Task: estimate the HSE06 + spin-orbit coupling result for In$_{0.875}$Al$_{0.125}$As$_{0.375}$P$_{0.625}$/InP, coherently strained to (001)-oriented InP.
Answer: conduction band offset E$_{c}$(InP) − E$_{c}$(In$_{0.875}$Al$_{0.125}$As$_{0.375}$P$_{0.625}$) 0.0113 eV, valence band offset E$_{v}$(In$_{0.875}$Al$_{0.125}$As$_{0.375}$P$_{0.625}$) − E$_{v}$(InP) 0.152 eV, calculated band gap of In$_{0.875}$Al$_{0.125}$As$_{0.375}$P$_{0.625}$ 1.22 eV and calculated band gap of InP 1.38 eV

Q: What does HSE06 with spin-orbit coupling where it matters, over all directions give for Zn$_{5}$Se$_{4}$S (R3m, No. 160)?
A: The m$_{e}$* is 0.16 mₑ.

Task: estimate the r2SCAN+rVV10 result for a Ta(110) contact to MoTe$_{2}$ monolayer.
Answer: work of adhesion W$_{adh}$ for rigid separation 1.58 J m⁻², vertical separation d$_{z}$ at the interface 2.60 Å, contact work function 4.94 eV and ΔE$_{vac}$ on adding the sheet -0.638 eV

Q: What does r2SCAN+rVV10 give for TiSi$_{2}$(010) (Cmcm)/trigonal Ge$_{2}$Sb$_{2}$Te$_{5}$(0001) (remark: this method failed a lab check: work of separation)?
A: The work of separation is 1.21 J m⁻².

Task: estimate the r2SCAN+rVV10 result for R-3m Sr2NBr(10-11) on P21/m ZrS3(001).
Answer: work of separation 0.425 J m⁻², closest atomic contact across the interface 3.03 Å and interfacial dipole -2.16 eV

Task: estimate the r2SCAN+rVV10 result for face-centered cubic Al(111)/cubic pyrochlore Ca$_{2}$Nb$_{2}$O$_{7}$(110).
Answer: closest atomic contact across the interface 1.83 Å and interfacial dipole 0.688 eV

Q: What does r2SCAN+rVV10 give for defect chalcopyrite ZnAl$_{2}$Se$_{4}$(100)/tetragonal CuInSe$_{2}$(103)?
A: The work of separation is 0.531 J m⁻², the closest atomic contact across the interface is 2.35 Å and the interfacial dipole is 0.571 eV.

Task: estimate the r2SCAN+rVV10 result for pyrochlore La$_{2}$Sn$_{2}$O$_{7}$(100)/tetragonal BaWO$_{4}$(001).
Answer: work of separation 1.05 J m⁻², closest atomic contact across the interface 2.21 Å and interfacial dipole -0.231 eV

Task: estimate the r²SCAN result for rock-salt ThN.
Answer: G-modulus 91 GPa and Young's modulus E 236 GPa

Q: What does r2SCAN+rVV10 with HSE06 band edges give for the ζ-Fe2N-type W$_{2}$C(101)/cubic HfO$_{2}$(111) contact (remark: this method failed a lab check: a barrier's change between two metals on one substrate)?
A: The n-type barrier height is 1.74 eV and the p-type barrier height is 3.69 eV.

Task: estimate the r2SCAN+rVV10 result for TaN(10-10) (P-6m2)/orthorhombic YGe$_{3}$(001).
Answer: work of separation 1.17 J m⁻², closest atomic contact across the interface 2.05 Å and work function of TaN minus that of YGe$_{3}$ 1.38 eV

Task: estimate the r²SCAN result for amorphous Sc0.9Sr0.1O1.45 on 4H-SiC (remark: a learned potential made the glass).
Answer: insulator mass density ρ 3.63 g/cm^3 and relative permittivity of the insulating film at optical frequencies 3.91